{"compound": "melt-quenched amorphous InGaZnO4 (quench rate 3 K/ps)", "system": "Ga atom (bonded to 4 O; 3.76 Å from the defect) at an O vacancy (charge 0; the missing O was bonded to 1 In and 2 Ga; nearest metals Ga at 1.7 Å, In at 1.9 Å, Ga at 2.4 Å, In at 3.3 Å and Ga at 3.4 Å)", "method": "r2SCAN", "remark": "such values missed their lab check; a learned potential made the glass", "⁷¹Ga quadrupolar coupling constant C_Q [MHz]": -19.4, "asymmetry ηQ of the quadrupole coupling tensor": 0.78}